r²SCAN gives the Pb(Ga) defect in GaN (in the q = -1 charge state) an isotropic on-site force constant of Pb of 14.3 eV/Å².